Task: estimate the r2SCAN+U result for Fe3O2(PO4)2 [P21/c, no. 14].
Answer: root-mean-square displacement of iron atoms along a at 298 K 0.071 Å, b-axis RMS displacement of Fe at 298 K 0.071 Å, square root of the c-axis mean-square displacement (MSD) of Fe at 298 K 0.074 Å, root-mean-square displacement of phosphorus atoms along a at 298 K 0.069 Å, b-axis RMS displacement of P at 298 K 0.065 Å and square root of the c-axis mean-square displacement (MSD) of P at 298 K 0.072 Å

Q: What does r2SCAN give for LiSr3NbO6 [R-3c]?
A: The square root of the c-axis mean-square displacement (MSD) of O at 298 K is 0.110 Å and the O RMS displacement ⊥ c at 298 K is 0.104 Å.

Q: What does r2SCAN give for MgSn(PO4)2 [C2/m]?
A: The root-mean-square displacement of magnesium atoms along a at 298 K is 0.076 Å, the b-axis RMS displacement of Mg at 298 K is 0.104 Å, the square root of the c-axis mean-square displacement (MSD) of Mg at 298 K is 0.079 Å, the root-mean-square displacement of tin atoms along a at 298 K is 0.062 Å, the b-axis RMS displacement of Sn at 298 K is 0.063 Å and the square root of the c-axis mean-square displacement (MSD) of Sn at 298 K is 0.060 Å.

Q: What does r2SCAN give for alpha-Hf2O(PO4)2 [C2/m]?
A: The root-mean-square displacement of oxygen atoms along a at 298 K is 0.093 Å, the b-axis RMS displacement of O at 298 K is 0.095 Å and the square root of the c-axis mean-square displacement (MSD) of O at 298 K is 0.088 Å.